compound  symmetry  system  method  remark  result
tetragonal SrPd2InSi (strontium palladium indium silicide)  P4/nmm  -  rev-vdW-DF2  -  electronic density of states near the Fermi level (within about 0.2 eV) 0.571 states/eV per atom
hexagonal B2Nb  -  Au-for-Nb substitution (AuNb), 1 of 8 replaced  HSE06 hybrid DFT  doubtful: it includes the strain energy of another functional's geometry  ΔE_sub 6.03 eV
LiCu2SbSe4  I-42m  Mg substituting for Sb, 1 in 4  HSE06 hybrid DFT  -  computed largest energy gap near the Fermi level 0.582 eV; computed gap between the highest occupied and lowest unoccupied levels 0.000 eV
PtS2Se4Ta2  -  nanosheet  DFT (PBEsol)  doubtful  work function 5.25 eV
HfRuFeGa  F-43m  -  SevenNet-l3i5 (machine-learned potential)  -  incompressibility 144 GPa
tetragonal CrCuAl intermetallic  P4/nmm  (101) surface plane, 8.3 Å thick  MS-PBEl  -  computed E_gap 0.00 eV
monoclinic HfO2 (hafnium oxide)  C2/m  (100) surface plane, 10.3 Å thick  OFR2  -  VBM depth below vacuum 6.98 eV
Ta2CoSi2  Immm  -  r2SCAN meta-GGA  -  unit cell dimension a 3.583 angstrom; unit-cell parameter b 4.996 angstrom; c-axis lattice parameter 7.720 angstrom; mass density 11.46 g/cm^3; average distance from each atom to its closest neighbor 2.395 angstrom; mean nearest-neighbour (NN) distance of tantalum for a coordination number of 15 2.893 angstrom